Simulation summary

Compound & Symmetry & System & Theory & Result & lab value \\
\hline
zinc-blende GaSb & F-43m & (110) surface, 13.2 Å film & HSE03 & electron affinity 3.90 eV & electron affinity 4.06 eV (single crystal, (110) face, photoelectric threshold minus gap) \\
ordered PtSe$_{1.5}$S$_{0.5}$ & - & freestanding sheet & HSE06@PBE & electron affinity 4.22 eV & - \\
ordered InP$_{0.5}$Sb$_{0.5}$ & P3m1 & - & optB88-vdW & volume per atom 31.7 A^3/atom & - \\
Hf$_2$CSn MAX phase & - & oxygen atom occupying a carbon lattice site ($\mathrm{O_{C}}$), 1 of 8 replaced & PBE & near-Fermi-level density of states (DOS, window half-width ≈ 0.4 eV) 0.358 states/eV per atom & - \\
In$_4$Ga$_3$AlN$_8$ & P3m1 & zinc atom occupying an indium lattice site ($\mathrm{Zn_{In}}$) (site 2 of 4), 1 of 12 replaced & r2SCAN & energy of substitution 0.92 eV & - \\
InGaSbBi & R3m & (11$\bar{2}$0) slab, t$_{film}$ = 9.1 Å & PBEsol & average nearest-neighbour interatomic distance 2.731 angstrom; film thickness (nucleus to nucleus) 7.942 angstrom; minimum interatomic distance 2.653 angstrom & - \\
Be5O4S & R3m & As substituting for S, 1 in 4 & MACE-MPA-0 (machine-learned potential) & energy of substitution 2.23 eV & - \\
SnSi$_5$GeC$_5$ & Pm & - & LDA & near-Fermi-level density of states (DOS, window half-width ≈ 0.4 eV) 0.080 states/eV per atom & - \\